- MoNiSi2 (Cm): DFT-HSE06 density of states within about 0.2 eV of the Fermi energy 0.338 states/eV per atom, ⟨vF⟩ 3.778 10⁵ m/s
- W2TiCN2 (#156): r²SCAN+SOC (remark: doubtful: the cells may be in different spin or electronic states, so their differences needn't come from the stated change) density of states within about 0.2 eV of the Fermi energy 0.374 states/eV per atom
- Gd2MnNi2 (Immm): MS-B86bl density of states within about 0.2 eV of the Fermi energy 0.857 states/eV per atom, spin polarisation in the vicinity of the Fermi level 27.06 %, largest single-site spin moment (m_max) 7.098 Bohr magnetons
- Heusler Co2MnSi (#225), under biaxial strain of +4.5% in the (110) plane: v2-sregTM density of states within about 0.2 eV of the Fermi energy 0.334 states/eV per atom, ⟨vF⟩ 4.809 10⁵ m/s, spin polarisation in the vicinity of the Fermi level 97.53 %, largest single-site spin moment (m_max) 3.042 Bohr magnetons [experiment: unstrained Co2MnSi (Heusler, Fm-3m): ordered moment = 3.57 μB (for Mn)]